## Mo(110) bearing 0.5 ML O at threefold hollow sites in a (2×1) arrangement, band of the symmetric N-C stretch of CH3 bonded to N (one mode per cell) at the reacting site after the step SiMe3(NMe2) → SiMe3* + NMe2*, 1.1 nm² supercell
rev-vdW-DF2 results
remark: such values missed their lab check in r2SCAN+rVV10; the product may have lower forms
vibrational frequency in the harmonic approximation: 899 cm-1

## cleavage of the Si–Si bond in the Si cluster model SiH(SiH3)2-SiH3 by aqueous HF2⁻, plus 2 explicit H2O, etchant conc. 1 M, proceeding associatively
B3LYP-D4/C-PCM results
remark: this method missed its lab check
Gibbs free energy rise ΔG (25 °C, between the two barrier-defining points of ωB97M-V): 117.5 kJ mol⁻¹